Simulation summary

compound & case & functional & remark & result \\
\hline
H-covered Si(001)-2×1 & reaction H* + H* → H2(g) (recombinative desorption) at neighbouring atoms of two dimers in one row (Si-H and Si-H), 2.36 nm² cell & RPBE//r2SCAN+rVV10 & r2SCAN+rVV10 missed its lab check on barriers & activation barrier 2.13 eV; reverse barrier (from the adsorbed products) 0.02 eV; overall barrier (largest rise from any state to a later one, desorption included) 2.13 eV \\
amorphous SiO$_{2}$ dried to 1.4 free OH per nm², with strained Si atoms exposed & reaction B2H6 → B2H5* + H* (in which further bonds part too, opening one of the surface's Si-O bonds), 1.45 nm² supercell & r2SCAN+rVV10 & this method missed its lab check on barriers; one patch of a glass that a learned potential made; the slab has a lower form & activation barrier (from the adsorbed state) 0.56 eV; transition-state energy (relative to the separated reactants) 0.17 eV \\